First-principles data

* amorphous oxide of In and Zn in the atomic ratio 1:5, Zn atom (bonded to 5 O; 2.55 Å from the defect) at interstitial H (charge +1; as a hydroxyl; nearest metals Zn at 2.4 Å, Zn at 2.5 Å, Zn at 2.5 Å, Zn at 2.6 Å and Zn at 2.6 Å): HSE06 on r²SCAN geometries (remark: such values missed their lab check; a learned potential made the glass; includes a lasting rearrangement of the glass) nuclear quadrupole coupling constant C_Q of ⁶⁷Zn 22.3 MHz
* amorphous Ga-Zn oxide (Ga:Zn = 1:5), Zn atom (bonded to 4 O and 1 H; to 5 O without the defect; 1.80 Å from the defect) at interstitial H (charge -1; as H on metal; nearest metals Zn at 1.7 Å, Zn at 1.8 Å, Zn at 2.9 Å, Zn at 3.0 Å and Ga at 3.1 Å): r²SCAN (remark: such values missed their lab check; a learned potential made the glass; usually not the lowest form at this charge) nuclear quadrupole coupling constant C_Q of ⁶⁷Zn -22.4 MHz, EFG tensor asymmetry 0.33